Simulation summary

Q: What does r²SCAN give for CaZr(BO3)2 (R-3) (at 600 K)?
A: The lattice thermal conductivity is 3.6 W/(m K), the isotopically pure lattice thermal conductivity is 3.7 W/(m K), the lattice thermal conductivity in 100 nm grains is 3.0 W/(m K), the lattice thermal diffusivity is 1.2 mm²/s, the isochoric heat capacity is 3.11 MJ/(m³ K) and the heat capacity weighted anharmonic linewidth percent of frequency is 3.6.

Q: What does HSE06 with spin–orbit coupling give for electrons in CaTa2O6 (calcium metatantalate) (C2/m)?
A: The Seebeck coefficient at 300 K (doping 1e+18 per cm³) is -569 μV/K, the Seebeck coefficient at 300 K (doping 1e+19 per cm³) is -372 μV/K, the Seebeck coefficient at 300 K (doping 1e+20 per cm³) is -187 μV/K and the Seebeck coefficient at 300 K (doping 1e+21 per cm³) is -87 μV/K.

Q: What does r2SCAN with spin–orbit coupling give for holes in LiSiBO4 (I-4)?
A: The highest power factor over relaxation time (300 K) is 29 ×10¹⁰ W/(m K² s), the highest power factor over relaxation time (600 K) is 42 ×10¹⁰ W/(m K² s) and the highest power factor over relaxation time (900 K) is 40 ×10¹⁰ W/(m K² s).

Q: What does HSE06 with spin–orbit coupling give for electrons in GaS (gallium(II) sulfide) (P-6m2)?
A: The Seebeck coefficient at 600 K (doping 1e+18 per cm³) is -670 μV/K, the Seebeck coefficient at 600 K (doping 1e+19 per cm³) is -472 μV/K, the Seebeck coefficient at 600 K (doping 1e+20 per cm³) is -274 μV/K and the Seebeck coefficient at 600 K (doping 1e+21 per cm³) is -95 μV/K.

Task: estimate the r2SCAN with spin–orbit coupling result for holes in cubic double perovskite Sr2MgTeO6 (Fm-3m).
Answer: Seebeck coefficient at 900 K (doping 1e+18 per cm³) 839 μV/K, Seebeck coefficient at 900 K (doping 1e+19 per cm³) 640 μV/K, Seebeck coefficient at 900 K (doping 1e+20 per cm³) 442 μV/K and Seebeck coefficient at 900 K (doping 1e+21 per cm³) 244 μV/K

Q: What does r2SCAN with spin–orbit coupling give for electrons in CuScSb2S5 (Cmc21) (remark: The undoped crystal's own electrons and holes change the coefficient by 10 μV/K or more up to 10¹⁸ per cm³ at 900 K, and the second set's often at heavier doping and lower temperature too. Those values hang on the gap, and on giving electrons and holes the same relaxation time. r2SCAN usually makes a gap too narrow. HSE06 gives these bands a gap of 1.53 eV)?
A: The highest power factor over relaxation time (with a coefficient of at least 100 microvolt per K, 300 K) is 3.3 ×10¹⁰ W/(m K² s) and the highest power factor over relaxation time (with a coefficient of at least 100 microvolt per K, 600 K) is 16 ×10¹⁰ W/(m K² s).

Q: What does r2SCAN with spin–orbit coupling give for electrons in KGeON (Pca21)?
A: The Seebeck coefficient at 600 K (doping 1e+18 per cm³) is -456 μV/K, the Seebeck coefficient at 600 K (doping 1e+19 per cm³) is -263 μV/K and the Seebeck coefficient at 600 K (doping 1e+20 per cm³) is -100 μV/K.

Q: What does r2SCAN and HSE06 give for Na6CoSe4 (P63mc)?
A: The strongest infrared line is 132 cm-1, the strongest infrared line's intensity is 424 km/mol, the total infrared intensity is 1554 km/mol and the highest polar longitudinal frequency is 249 cm-1.

Q: What does r2SCAN+U give for MgVO2 (Fd-3m) (at 300 K)?
A: The frequency below which heat is carried in 100 nm grains (50%) is 154 cm-1 and the frequency below which heat is carried in 100 nm grains (90%) is 348 cm-1.

Task: estimate the r²SCAN result for Pd5AgP (P4/mmm).
Answer: compliances at 0 K (S11 + S12) 4.13 1/TPa, compliances at 0 K (S13) -2.20 1/TPa and compliances at 0 K (S33) 6.77 1/TPa

Task: estimate the HSE06 with spin–orbit coupling result for holes in hexagonal lithium phosphide (P63/mmc).
Answer: Seebeck coefficient at 300 K (doping 1e+18 per cm³) 562 μV/K, Seebeck coefficient at 300 K (doping 1e+19 per cm³) 366 μV/K, Seebeck coefficient at 300 K (doping 1e+20 per cm³) 184 μV/K and Seebeck coefficient at 300 K (doping 1e+21 per cm³) 48 μV/K

Q: What does r²SCAN give for Ca3Rh8B6 (Fmmm)?
A: The superconducting temperature at other mu star (0.10) is 0.33 K and the superconducting temperature at other mu star (0.16) is 0.00 K.